Simulation summary

With r2SCAN+rVV10, we obtain for AgMgBO$_3$ (space group P6$_3$/mmc) (remark: doubtful) a hole mass (harmonic mean over directions) of 1.260 m_e.
Calculations on GaAl$_2$PAs$_2$ (space group Cm) with PBE+D3 yield a hole mass (harmonic mean over directions) of 0.223 m_e.
With RPBE, we obtain for GaAlP2 (space group P-4m2) a hole mass (harmonic mean over directions) of 0.276 m_e.
With DFT-PBE, we obtain for Ag2Cu2OS (space group Cmm2) a hole mass (harmonic mean over directions) of 0.389 m_e.
Calculations on CdGa$_2$O$_4$ spinel with DFT-PBEsol yield a hole mass (harmonic mean over directions) of 1.474 m_e.
With GLLB-SC, we obtain for NaBiTi$_2$O$_6$ (space group P4mm) (under 2 GPa) a hole mass (harmonic mean over directions) of 0.597 m_e.
With DFT (LDA), we obtain for KLiTe (space group P4/nmm) (biaxially strained by +3% in the (001) plane) (remark: doubtful) a hole mass (harmonic mean over directions) of 0.596 m_e.
With vdW-DF-cx, we obtain for Pb$_2$BiTaO$_6$ (space group R-3) a hole mass (harmonic mean over directions) of 1.596 m_e.
With DFT (r2SCAN), we obtain for Mg$_2$GeO$_4$ (space group P-3m1) (+1.6% strain along the [11-20] axis, no transverse cell relaxation) a hole mass (harmonic mean over directions) of 6.559 m_e, an energy relative to the unstrained cell of 1.351 meV/atom and a uniaxial stress, positive in tension of 2.844 GPa.
With DFT (r2SCAN), we obtain for Li$_2$PbWO$_6$ (space group P4/m) (in the unit cell of Li$_2$GeWO$_6$) (remark: doubtful) a hole mass (harmonic mean over directions) of 1.226 m_e.
With LDA+U, we obtain for Pb$_2$SnTiO$_6$ (space group P4mm) a hole mass (harmonic mean over directions) of 0.668 m_e.
Calculations on TiSiC2 (space group P3m1) with DFT-PBEsol (remark: doubtful) yield a hole mass (harmonic mean over directions) of 0.697 m_e.
Calculations on Hf$_2$Zr$_3$O$_{10}$ (space group R-3m) (-2% [0001] uniaxial strain) with LAK yield a hole mass (harmonic mean over directions) of 0.725 m_e.
Calculations on SnGeSi$_2$O$_8$ (space group Immm) with DFT-PBE yield a hole mass (harmonic mean over directions) of 1.357 m_e.
Calculations on HfGeO$_4$ (space group I-4m2) with DFT (LDA) (remark: doubtful) yield a hole mass (harmonic mean over directions) of 3.924 m_e.
Calculations on InAl$_2$P$_3$ (space group P3m1) with DFT-PBEsol yield a hole mass (harmonic mean over directions) of 0.297 m_e.
With DFT-PBEsol, we obtain for HfZrGe2O8 (space group Cm) a hole mass (harmonic mean over directions) of 2.577 m_e, a shear modulus (Hill average) of 58.68 GPa, a Young's modulus (Hill average) of 158.9 GPa, a Poisson's ratio (Hill average) of 0.354 and a longitudinal speed of sound in a polycrystal of 6.615 km/s.
Calculations on HfWO5 (space group Pmn21) (+2% biaxial strain in the (010) plane, other dimensions held) with RPBE yield a hole mass (harmonic mean over directions) of 4.015 m_e.
Calculations on Pb$_2$HfSnO$_6$ (space group P4/mmm) with DFT-PBEsol (remark: doubtful) yield a hole mass (harmonic mean over directions) of 1.732 m_e.
With r2SCAN+D3(BJ), we obtain for SrCaSn$_2$O$_6$ (space group Pmma) (Pmma ordering, 67% unlike pairs) (remark: doubtful) a hole mass (harmonic mean over directions) of 1.879 m_e.
With DFT-PBE, we obtain for Ge$_2$N$_2$O (space group Cmc2$_1$) (biaxially strained by -3% in the (010) plane) (remark: doubtful) a hole mass (harmonic mean over directions) of 1.379 m_e and an energy relative to the unstrained cell of 18.06 meV/atom.
Calculations on RbH$_8$InN$_4$ (space group P4/n) (biaxially strained by -1.5% in the (001) plane) with DFT-PBEsol (remark: doubtful) yield a hole mass (harmonic mean over directions) of 3.064 m_e.
Calculations on CaSO4 (space group F-43m) (at 1 GPa) with PBEsol+D3 (remark: doubtful) yield a hole mass (harmonic mean over directions) of 3.656 m_e.
With WC, we obtain for Ga5AlP4As2 (space group P3m1) (+1.6% uniaxial strain along [11-20], other dimensions held) a hole mass (harmonic mean over directions) of 0.152 m_e.
Calculations on SrGa$_2$TiO$_6$ (space group P4/mmm) with DFT-PBEsol yield a hole mass (harmonic mean over directions) of 0.917 m_e.
With DFT (r2SCAN), we obtain for ZrSi3O8 (space group Immm) a hole mass (harmonic mean over directions) of 1.607 m_e.
Calculations on In4GaAlP6 (space group Cm) (+1.5% uniaxial strain along [100]) with rVV10 yield a hole mass (harmonic mean over directions) of 0.165 m_e.
With DFT-PBEsol, we obtain for La2Zr2O7 (space group Fd-3m) (remark: doubtful) a hole mass (harmonic mean over directions) of 0.801 m_e.
Calculations on Sc$_3$Y$_2$Al$_3$N$_8$ (space group Cm) ((010) biaxial strain, ε$_∥$ = -2.4%, ε$_⊥$ = 0) with DFT (r2SCAN) yield a hole mass (harmonic mean over directions) of 0.646 m_e, an energy relative to the unstrained cell of 19.55 meV/atom and a mean in-plane stress, positive in tension of -11.79 GPa.
Calculations on Mg$_4$ZnSe$_5$ (space group C2/m) with DFT (r2SCAN) yield a hole mass (harmonic mean over directions) of 0.552 m_e.
Calculations on LaLuY2O6 (space group Pm) (-3% uniaxial strain along [010], other dimensions held) with WC yield a hole mass (harmonic mean over directions) of 1.028 m_e.
Calculations on an isolated sheet of BiSb$_3$S$_6$ with PW91 yield a hole mass (harmonic mean over directions) of 0.728 m_e.